Calculated properties

compound  symmetry  case  method  result
orthorhombic Y2ScRh3Ni3In3  Imm2, no. 44  +0.5% (010) biaxial strain  PET-OMAD-S (machine-learned potential)  lowest zone-center optical phonon frequency (negative if imaginary) 58.69 cm-1
monoclinic Ca2SnGeSe4  P2/m, no. 10  -2.25% (001) biaxial strain  GGA-PBEsol  theoretical band-gap energy 1.0 eV